Calculated properties

Crystal; Space group; Method; Result
Pd4Ni5; I4/mmm; PBEsol+DMFT; "largest lasting moment of a d shell in the paramagnet 0.556 μB; largest instantaneous moment of a d shell 1.056 μB"
Sc2CoIn; P4/mmm; PBEsol+DMFT; "largest lasting moment of a d shell in the paramagnet 0.567 μB; largest instantaneous moment of a d shell 1.505 μB; mass enhancement of the quasiparticles 1.727"
L12 TaRh3; Pm-3m; PBEsol+DMFT; "largest lasting moment of a d shell in the paramagnet 0.048 μB; largest instantaneous moment of a d shell 1.263 μB; mass enhancement of the quasiparticles 1.133"
L12-ordered Fe3Pt; -; PBEsol+DMFT; "largest lasting moment of a d shell in the paramagnet 1.920 μB; largest instantaneous moment of a d shell 2.465 μB"